Computed values

With transition-state theory on HSE06-D3(BJ)//r2SCAN+rVV10, we obtain for the reaction O-H* + HBpin → O-B(pin)* + H2 (HBpin = pinacolborane) on SiOCH model surface of methylated a-SiO₂ (2.8 Si-CH₃/nm², 1.4 OH/nm²) (10 Pa gas pressure, 1.45 nm² cell) (remark: not checked against measurements; one patch of a glass that a learned potential made; the slab may have a lower form) an Arrhenius activation energy for desorption of the gaseous product at 250 °C of 0.01 eV and a lg(k_des/s⁻¹) for gaseous product desorption, T = 250 °C of 11.7.
Calculations on the reaction O-H* + RuCpEt(CO)2 → O-Ru(C5H5)(CO)2* + C2H6 (RuCpEt(CO)2 = dicarbonyl(cyclopentadienyl)(ethyl)ruthenium) on a-WO₃ with 4.1 OH/nm² (W native oxide model) (10 Pa gas pressure, 1.46 nm² cell) with transition-state theory on r2SCAN+rVV10 (remark: not checked against measurements; one patch of a glass that a learned potential made) yield an Arrhenius activation energy for desorption of the gaseous product at 250 °C of 0.19 eV, a log₁₀ of the Arrhenius prefactor for desorption of the gaseous reaction product, in s⁻¹, at 250 °C of 13.8 and a lg(k_des/s⁻¹) for gaseous product desorption, T = 250 °C of 12.0.
With transition-state theory on r2SCAN+rVV10, we obtain for the reaction O-H* + Ru(EtCp)2 → O-Ru(EtCp)* + EtCpH (Ru(EtCp)2 = bis(ethylcyclopentadienyl)ruthenium) on amorphous Al₂O₃ surface with an OH density of 7.2 nm⁻² (10 Pa gas pressure, 1.11 nm² cell) (remark: not checked against measurements; one patch of a glass that a learned potential made; the slab has a lower form) an Arrhenius activation energy for desorption of the gaseous product at 250 °C of 1.03 eV, a log₁₀ of the Arrhenius prefactor for desorption of the gaseous reaction product, in s⁻¹, at 250 °C of 20.2 and a lg(k_des/s⁻¹) for gaseous product desorption, T = 250 °C of 10.3.
With transition-state theory on HSE06-D3(BJ)//r2SCAN+rVV10, we obtain for the reaction O-H* + SiMe2(nBu)(NMe2) → O-SiMe2(nBu)* + HNMe2 (SiMe2(nBu)(NMe2) = butyl(dimethylamino)dimethylsilane) on amorphous HfO2 with 6.7 OH per nm² (1.19 nm² cell, gas at 10 Pa) (remark: not checked against measurements; one patch of a glass that a learned potential made) an Arrhenius activation energy for desorption of the gaseous product at 250 °C of 0.84 eV and a lg(k_des/s⁻¹) for gaseous product desorption, T = 250 °C of 8.4.
With transition-state theory on optB88-vdW//r2SCAN+rVV10, we obtain for the reaction NH2* + OctSH → C8H17S* + NH3 (OctSH = 1-octanethiol) on amorphous Si₃N₄ film surface with NH₂ and NH site densities of 4.3 and 4.3 nm⁻², respectively (10 Pa gas pressure, 2.33 nm² cell) (remark: not checked against measurements; its edge-sharing tetrahedra may be unusually reactive; one patch of a glass that a learned potential made; the slab has a lower form) an Arrhenius activation energy for desorption of the gaseous product at 250 °C of 0.44 eV and a lg(k_des/s⁻¹) for gaseous product desorption, T = 250 °C of 10.5.
With transition-state theory on optB88-vdW//r2SCAN+rVV10, we obtain for the reaction O-H* + SiMe2(NMe2)2 → O-SiMe2(NMe2)* + HNMe2 (SiMe2(NMe2)2 = bis(dimethylamino)dimethylsilane) on amorphous Ta₂O₅ surface with an OH density of 4.7 nm⁻² (10 Pa gas pressure, 1.27 nm² cell) (remark: not checked against measurements; one patch of a glass that a learned potential made; the slab has a lower form; with estimated vibrations) an Arrhenius activation energy for desorption of the gaseous product at 250 °C of 0.68 eV and a lg(k_des/s⁻¹) for gaseous product desorption, T = 250 °C of 8.5.
With transition-state theory on r2SCAN+rVV10, we obtain for the reaction C6H6N* + H2O → aniline + OH* at a full inhibitor layer of aniline (bound by aniline → C6H6N* + ½ H2; 2.0 per nm²) on bare W(110) (1.48 nm² cell, gas at 10 Pa) (remark: this method missed its lab check on layers' densities and losses) an Arrhenius activation energy for desorption of the gaseous product at 250 °C of 2.88 eV, a log₁₀ of the Arrhenius prefactor for desorption of the gaseous reaction product, in s⁻¹, at 250 °C of 20.1 and a lg(k_des/s⁻¹) for gaseous product desorption, T = 250 °C of -7.6.
Calculations on the reaction O-H* + SiMe3(NMe2) → O-SiMe3* + HNMe2 (SiMe3(NMe2) = (dimethylamino)trimethylsilane) on Cu2O(100) with 5.6 bridging OH per nm² (a model of copper's native oxide) (1.43 nm² cell, gas at 10 Pa) with transition-state theory on HSE06-D3(BJ)//r2SCAN+rVV10 (remark: not checked against measurements) yield an Arrhenius activation energy for desorption of the gaseous product at 250 °C of 0.60 eV and a lg(k_des/s⁻¹) for gaseous product desorption, T = 250 °C of 11.0.
Calculations on the reaction C4H9S* + H2 → BuSH + H* at a full inhibitor layer of butanethiol (bound by BuSH + OH* → C4H9S* + H2O; 3.0 per nm²) on hydroxylated monoclinic ZrO2(-111), with 4.5 bridging OH per nm² (1.33 nm² cell, gas at 10 Pa) with transition-state theory on r2SCAN+rVV10 (remark: this method missed its lab check on layers' densities and losses; the reference surface relaxed to a lower form; the surface rearranged as it relaxed) yield an Arrhenius activation energy for desorption of the gaseous product at 250 °C of 1.07 eV, a log₁₀ of the Arrhenius prefactor for desorption of the gaseous reaction product, in s⁻¹, at 250 °C of 17.6 and a lg(k_des/s⁻¹) for gaseous product desorption, T = 250 °C of 7.3.
Calculations on the reaction Ru(dmbd)(CO)3 → Ru(dmbd)(CO)2* + CO (Ru(dmbd)(CO)3 = tricarbonyl(2,3-dimethylbutadiene)ruthenium) on 2×1-reconstructed Si(100) with both atoms of each dimer terminated by one H apiece (10 Pa gas pressure, 1.18 nm² cell) with transition-state theory on ωB97M-V//r2SCAN+rVV10 (remark: not checked against measurements; with estimated vibrations) yield an Arrhenius activation energy for desorption of the gaseous product at 250 °C of 0.17 eV and a lg(k_des/s⁻¹) for gaseous product desorption, T = 250 °C of 10.7.
Calculations on the reaction C5H7O2* + H* → Hacac at a full inhibitor layer of acetylacetone (enol) (bound by Hacac + OH* → C5H7O2* + H2O; 2.0 per nm²) on amorphous TiO₂ surface with an OH density of 4.1 nm⁻² (in-plane cell area 1.46 nm²) with transition-state theory on rev-vdW-DF2//r2SCAN+rVV10 (remark: r2SCAN+rVV10 missed its lab check on layers' densities and losses; one patch of a glass that a learned potential made) yield an Arrhenius activation energy for desorption of the gaseous product at 250 °C of 1.14 eV and a lg(k_des/s⁻¹) for gaseous product desorption, T = 250 °C of 7.1.